## Cs5GeBi2As [Pnma]
HSE06 results
enthalpy of formation: -0.41 eV/atom

## InN [Pnma]
r²SCAN results
mass per unit volume: 6.68 g cm⁻³
signed distance to the hull of all other phases (positive above): 42 meV/atom
E<sub>coh</sub> per atom: 3.64 eV/atom
lab value: InN (P63mc): cohesive energy 3.86 eV per atom (heats of formation); InN (wurtzite, P63mc): density 6810 kg/m³, or 6.81 g/cm³ (300 K)